compound	system	theory	remark	Gibbs energy of the third transition state relative to the separated reactants (Si-F forms, 25 °C) [kJ/mol]
Si–N bond cleavage in the silicon nitride cluster model Si(NH$_{2}$)$_{2}$F-NHSiH$_{3}$ by two HF molecules in aqueous solution	3 further explicit waters, etchant at 1 mol/L, its parts already together, associative path	ωB97M-V/SMD//B3LYP-D4	this method missed its lab check; in ωB97M-V/SMD it lies below a neighboring minimum, so is no barrier from that side	-58.4